Computed values

r2SCAN gives Zr2Co2Pt [P4/mbm] a zirconium 4d density of states at the Fermi energy per eV per zirconium atom of 0.74, a cobalt 3d density of states at the Fermi energy per eV per cobalt atom of 0.46 and a platinum 5d density of states at the Fermi energy per eV per platinum atom of 0.17.
r2SCAN predicts that Y2Ru5Zn5 [Pmmm] has an yttrium 4d density of states at the Fermi energy per eV per yttrium atom of 0.50, a ruthenium 4d density of states at the Fermi energy per eV per ruthenium atom of 1.02 and a zinc 3d density of states at the Fermi energy per eV per zinc atom of 0.024.
r2SCAN gives Cu5ZnAl2 [I4/mmm] a copper 3d density of states at the Fermi energy per eV per copper atom of 0.076, a zinc 3d density of states at the Fermi energy per eV per zinc atom of 0.008 and an aluminum 3p density of states at the Fermi energy per eV per aluminum atom of 0.29.
r2SCAN predicts that MgCo4B4 [P42/nmc] has a cobalt 3d density of states at the Fermi energy per eV per cobalt atom of 0.62 and a boron 2p density of states at the Fermi energy per eV per boron atom of 0.12.